{"compound": "a-InZnO (In:Zn = 5:1)", "system": "O atom (bonded to 4 In at 2.10 to 2.25 Å), undefected host, quenched structure no. 7", "method": "LAK on r²SCAN geometries", "remark": "such values missed their lab check; a learned potential made the glass", "oxygen-17 quadrupolar coupling C_Q [MHz]": 0.74}
{"compound": "amorphous 2:1:3 indium-gallium-zinc oxide", "system": "O atom (bonded to 1 In and 3 Zn; 2.95 Å from the defect) at interstitial H (charge -1; as H on metal; nearest metals Zn at 1.7 Å, Zn at 1.7 Å, Zn at 2.5 Å, Zn at 2.7 Å and In at 3.0 Å)", "method": "LAK on r²SCAN geometries", "remark": "such values missed their lab check; a learned potential made the glass; usually not the lowest form at this charge; includes a lasting rearrangement of the glass", "oxygen-17 quadrupolar coupling C_Q [MHz]": 3.22}
{"compound": "amorphous 3:2:1 indium-gallium-zinc oxide", "system": "O atom (bonded to 2 In and 1 Ga at 1.85 to 2.10 Å), undefected host, quenched structure no. 5", "method": "LAK on r²SCAN geometries", "remark": "such values missed their lab check; a learned potential made the glass", "oxygen-17 quadrupolar coupling C_Q [MHz]": 5.17}
{"compound": "a-InGaZnO4", "system": "O atom (bonded to 2 In and 2 Zn; 2.29 Å from the defect) at an O vacancy (charge +2; the missing O was bonded to 4 Zn; nearest metals Zn at 2.3 Å, Zn at 2.4 Å, Zn at 2.4 Å, Zn at 3.3 Å and Zn at 3.4 Å)", "method": "LAK on r²SCAN geometries", "remark": "such values missed their lab check; a learned potential made the glass", "oxygen-17 quadrupolar coupling C_Q [MHz]": -3.22}
{"compound": "amorphous In-Zn oxide (In:Zn = 1:3)", "system": "O atom (bonded to 2 In and 2 Zn; 3.80 Å from the defect) at an O vacancy holding one H (charge -1; as H on metal; the missing O was bonded to 1 In and 3 Zn; nearest metals Zn at 1.9 Å, Zn at 2.0 Å, Zn at 2.1 Å, In at 2.2 Å and Zn at 3.1 Å)", "method": "r2SCAN", "remark": "such values missed their lab check; a learned potential made the glass; it may ionize in a larger cell; metals trap two of the electrons, and in HSE06 such forms are almost never as stable as charge +1", "oxygen-17 quadrupolar coupling C_Q [MHz]": 3.49, "quadrupolar asymmetry parameter η_Q": 0.23}
{"compound": "amorphous 2:3:1 indium-gallium-zinc oxide", "system": "O atom (bonded to 1 In and 2 Ga; 3.09 Å from the defect) at an O vacancy (charge +2; the missing O was bonded to 1 In, 1 Ga and 1 Zn; nearest metals Zn at 1.7 Å, Ga at 1.9 Å, In at 2.3 Å, Ga at 3.5 Å and Ga at 3.8 Å)", "method": "LAK on r²SCAN geometries", "remark": "such values missed their lab check; a learned potential made the glass", "oxygen-17 quadrupolar coupling C_Q [MHz]": 5.42}
{"compound": "a-InGaO (In:Ga = 2:1)", "system": "O atom (bonded to 3 In and 1 Ga at 2.00 to 2.24 Å) (the lower in coupling of 2 such), undefected host, quenched structure no. 3", "method": "r²SCAN with semicore states", "remark": "such values missed their lab check; a learned potential made the glass", "oxygen-17 quadrupolar coupling C_Q [MHz]": -1.87}
{"compound": "amorphous 5:1:3 indium-gallium-zinc oxide", "system": "O atom (bonded to 2 In and 2 Zn; 2.75 Å from the defect) at two interstitial H from a split H2 (charge 0; as one H on metal and a hydroxyl; the metals nearest to either H are Zn at 1.7 Å, Zn at 2.0 Å, In at 2.5 Å, In at 2.6 Å and In at 2.6 Å)", "method": "LAK on r²SCAN geometries", "remark": "such values missed their lab check; a learned potential made the glass", "oxygen-17 quadrupolar coupling C_Q [MHz]": 2.46}
{"compound": "amorphous 5:1:6 indium-gallium-zinc oxide", "system": "O atom (bonded to 2 In and 2 Zn; 3.52 Å from the defect) at an O vacancy with one H 2.4 Å away (charge -1; as H on metal; the missing O was bonded to 1 In and 2 Zn; the metals nearest to the vacant site are Zn at 1.5 Å, Zn at 1.6 Å, In at 2.4 Å, Zn at 2.8 Å and Zn at 2.9 Å)", "method": "LAK on r²SCAN geometries", "remark": "such values missed their lab check; a learned potential made the glass; it may ionize in a larger cell; metals trap two of the electrons, and in HSE06 such forms are almost never as stable as charge +1; the sign means little, as η is near 1", "oxygen-17 quadrupolar coupling C_Q [MHz]": -2.47}
{"compound": "amorphous 1:4:1 indium-gallium-zinc oxide", "system": "O atom (bonded to 2 Ga and 1 Zn; 3.59 Å from the defect) at interstitial H (charge -1; as a hydroxyl; nearest metals In at 2.4 Å, Ga at 2.5 Å, Ga at 2.7 Å, In at 2.8 Å and In at 2.8 Å)", "method": "r2SCAN", "remark": "such values missed their lab check; a learned potential made the glass; metals trap two of the electrons, and in HSE06 such forms are almost never as stable as charge +1; includes a lasting rearrangement of the glass", "oxygen-17 quadrupolar coupling C_Q [MHz]": 5.68, "quadrupolar asymmetry parameter η_Q": 0.39}
{"compound": "amorphous Ga-Zn oxide (Ga:Zn = 2:1)", "system": "O atom (bonded to 3 Ga; to 2 Ga and 1 Zn without the defect; 2.86 Å from the defect) at an O vacancy (charge 0; the missing O was bonded to 3 Ga; nearest metals Ga at 1.4 Å, Ga at 1.9 Å, Ga at 2.7 Å, Zn at 3.2 Å and Ga at 3.5 Å)", "method": "HSE06 on r²SCAN geometries", "remark": "such values missed their lab check; a learned potential made the glass", "oxygen-17 quadrupolar coupling C_Q [MHz]": 5.44}
{"compound": "a-InGaO (In:Ga = 1:2)", "system": "O atom (bonded to 1 In and 2 Ga at 1.84 to 2.32 Å), undefected host, quenched structure no. 3", "method": "r²SCAN with semicore states", "remark": "such values missed their lab check; a learned potential made the glass", "oxygen-17 quadrupolar coupling C_Q [MHz]": 4.98}
{"compound": "a-InZnO (In:Zn = 1:2)", "system": "O atom (bonded to 1 In and 3 Zn; 3.19 Å from the defect) at an O vacancy holding one H (charge -1; as H on metal; the missing O was bonded to 2 In and 2 Zn; nearest metals Zn at 1.9 Å, In at 2.1 Å, In at 2.3 Å, Zn at 2.7 Å and Zn at 3.2 Å)", "method": "HSE06 on r²SCAN geometries", "remark": "such values missed their lab check; a learned potential made the glass; it may ionize in a larger cell; metals trap two of the electrons, and in HSE06 such forms are almost never as stable as charge +1", "oxygen-17 quadrupolar coupling C_Q [MHz]": 2.00}
{"compound": "amorphous 2:1:1 indium-gallium-zinc oxide", "system": "O atom (bonded to 3 In; 2.63 Å from the defect) at an O vacancy holding one H (charge -1; as H on metal; the missing O was bonded to 1 In, 1 Ga and 1 Zn; nearest metals Ga at 1.5 Å, In at 1.8 Å, Zn at 2.1 Å, In at 3.6 Å and In at 3.6 Å)", "method": "r2SCAN", "remark": "such values missed their lab check; a learned potential made the glass; it may ionize in a larger cell; metals trap two of the electrons, and in HSE06 such forms are almost never as stable as charge +1", "oxygen-17 quadrupolar coupling C_Q [MHz]": 3.81, "quadrupolar asymmetry parameter η_Q": 0.60}
{"compound": "amorphous Ga-Zn oxide (Ga:Zn = 1:5)", "system": "O atom (bonded to 4 Zn; 2.67 Å from the defect) at an O vacancy (charge +2; the missing O was bonded to 4 Zn; nearest metals Zn at 2.1 Å, Zn at 2.4 Å, Zn at 2.5 Å, Zn at 2.5 Å and Zn at 3.0 Å)", "method": "LAK on r²SCAN geometries", "remark": "such values missed their lab check; a learned potential made the glass", "oxygen-17 quadrupolar coupling C_Q [MHz]": -2.60}
{"compound": "a-GaZnO (Ga:Zn = 1:1)", "system": "O atom (neighbours Ga at 1.83 Å (which has 4 O), Zn at 1.94 Å (4 O), Zn at 2.01 Å (5 O); 1.5 Å from the defect) at an O vacancy (charge +2; the missing O was bonded to 4 Zn; nearest metals Zn at 1.8 Å, Zn at 2.1 Å, Zn at 2.4 Å, Zn at 2.5 Å and Ga at 3.0 Å)", "method": "r2SCAN", "remark": "such values missed their lab check; a learned potential made the glass", "oxygen-17 quadrupolar coupling C_Q [MHz]": 5.31, "quadrupolar asymmetry parameter η_Q": 0.56}
{"compound": "amorphous 2:1:2 indium-gallium-zinc oxide", "system": "O atom (bonded to 1 In, 1 Ga and 1 Zn; 3.73 Å from the defect) at an O vacancy holding one H (charge +1; as H on metal; the missing O was bonded to 1 Ga and 3 Zn; nearest metals Zn at 2.0 Å, Zn at 2.2 Å, Ga at 2.3 Å, Zn at 2.7 Å and Zn at 3.3 Å)", "method": "r2SCAN", "remark": "such values missed their lab check; a learned potential made the glass", "oxygen-17 quadrupolar coupling C_Q [MHz]": 5.49, "quadrupolar asymmetry parameter η_Q": 0.50}
{"compound": "amorphous In-Zn oxide (In:Zn = 2:1)", "system": "O atom (bonded to 3 In at 2.10 to 2.15 Å), defect-free, quenched sample 5", "method": "r²SCAN with semicore states", "remark": "such values missed their lab check; a learned potential made the glass", "oxygen-17 quadrupolar coupling C_Q [MHz]": 3.25}
{"compound": "amorphous 4:1:1 indium-gallium-zinc oxide", "system": "O atom (neighbours In at 2.18 Å (which has 5 O), In at 2.26 Å (5 O), In at 2.31 Å (6 O), In at 2.35 Å (5 O); 2.15 Å from the defect) at an O vacancy (charge +2; the missing O was bonded to 2 In and 1 Zn; nearest metals Zn at 1.9 Å, In at 1.9 Å, In at 2.3 Å, In at 3.1 Å and In at 3.2 Å)", "method": "LAK on r²SCAN geometries", "remark": "such values missed their lab check; a learned potential made the glass", "oxygen-17 quadrupolar coupling C_Q [MHz]": 2.08, "quadrupolar asymmetry parameter η_Q": 0.29}
{"compound": "a-InGaO (In:Ga = 1:5)", "system": "O atom (bonded to 1 In and 2 Ga; 3.54 Å from the defect) at interstitial H (charge -1; as a hydroxyl; nearest metals Ga at 2.5 Å, In at 2.7 Å, Ga at 2.7 Å, Ga at 2.9 Å and Ga at 2.9 Å)", "method": "LAK on r²SCAN geometries", "remark": "such values missed their lab check; a learned potential made the glass; metals trap two of the electrons, and in HSE06 such forms are almost never as stable as charge +1", "oxygen-17 quadrupolar coupling C_Q [MHz]": 5.35}
{"compound": "a-GaZnO (Ga:Zn = 1:2)", "system": "O atom (bonded to 4 Zn; 3.38 Å from the defect) at an O vacancy (charge 0; the missing O was bonded to 4 Zn; nearest metals Zn at 1.5 Å, Zn at 1.6 Å, Zn at 1.9 Å, Zn at 2.2 Å and Zn at 3.1 Å)", "method": "HSE06 on r²SCAN geometries", "remark": "such values missed their lab check; a learned potential made the glass", "oxygen-17 quadrupolar coupling C_Q [MHz]": -2.81}
{"compound": "a-Ga2O3", "system": "O atom (bonded to 3 Ga; 2.83 Å from the defect) at interstitial H (charge -1; as a hydroxyl; nearest metals Ga at 2.4 Å, Ga at 2.6 Å, Ga at 2.6 Å, Ga at 2.7 Å and Ga at 2.8 Å)", "method": "LAK on r²SCAN geometries", "remark": "such values missed their lab check; a learned potential made the glass; metals trap two of the electrons; includes a lasting rearrangement of the glass", "oxygen-17 quadrupolar coupling C_Q [MHz]": 5.82}
{"compound": "a-InZnO (In:Zn = 1:1)", "system": "O atom (bonded to 2 In and 1 Zn at 1.92 to 2.12 Å), undefected host, quenched structure no. 6", "method": "LAK on r²SCAN geometries", "remark": "such values missed their lab check; a learned potential made the glass", "oxygen-17 quadrupolar coupling C_Q [MHz]": 3.42}
{"compound": "a-InGaO (In:Ga = 3:1)", "system": "O atom (bonded to 3 In and 1 Ga at 1.96 to 2.24 Å), undefected host, quenched structure no. 8", "method": "r²SCAN with semicore states", "remark": "such values missed their lab check; a learned potential made the glass", "oxygen-17 quadrupolar coupling C_Q [MHz]": -3.09}
{"compound": "amorphous 1:3:6 indium-gallium-zinc oxide", "system": "O atom (bonded to 3 Zn; 3.90 Å from the defect) at interstitial H (charge +1; as a hydroxyl; nearest metals Zn at 2.4 Å, Zn at 2.4 Å, Zn at 2.6 Å, Ga at 2.8 Å and Zn at 2.8 Å)", "method": "HSE06 on r²SCAN geometries", "remark": "such values missed their lab check; a learned potential made the glass; includes a lasting rearrangement of the glass", "oxygen-17 quadrupolar coupling C_Q [MHz]": 3.83}
{"compound": "a-InZnO (In:Zn = 1:5)", "system": "O atom (bonded to 4 Zn; 3.32 Å from the defect) at interstitial H (charge -1; as H on metal; nearest metals Zn at 1.7 Å, Zn at 1.7 Å, Zn at 1.9 Å, Zn at 3.1 Å and Zn at 3.2 Å)", "method": "LAK on r²SCAN geometries", "remark": "such values missed their lab check; a learned potential made the glass; usually not the lowest form at this charge", "oxygen-17 quadrupolar coupling C_Q [MHz]": 2.57}
{"compound": "amorphous 1:1:4 indium-gallium-zinc oxide", "system": "O atom (bonded to 1 In, 1 Ga and 2 Zn at 2.00 to 2.15 Å), undefected host, quenched structure no. 6", "method": "r²SCAN with semicore states", "remark": "such values missed their lab check; a learned potential made the glass", "oxygen-17 quadrupolar coupling C_Q [MHz]": 2.25}
{"compound": "amorphous Ga-Zn oxide (Ga:Zn = 5:1)", "system": "O atom (bonded to 3 Ga at 1.83 to 1.88 Å), defect-free, quenched sample 4", "method": "LAK on r²SCAN geometries", "remark": "such values missed their lab check; a learned potential made the glass", "oxygen-17 quadrupolar coupling C_Q [MHz]": 5.06}